Calculated properties

1. InGaZnO₄ (amorphous, quench rate = 270 K/ps), Zn atom (bonded to 3 O; to 4 O without the defect; 2.37 Å from the defect) at an O vacancy (charge +2; the missing O was bonded to 1 Ga and 2 Zn; nearest metals Zn at 2.2 Å, Zn at 2.4 Å, Ga at 2.5 Å, Ga at 2.7 Å and Ga at 2.7 Å): HSE06 on r2SCAN geometries (remark: such values missed their lab check; a learned potential made the glass; includes a lasting rearrangement of the glass) C_Q(⁶⁷Zn) 57.1 MHz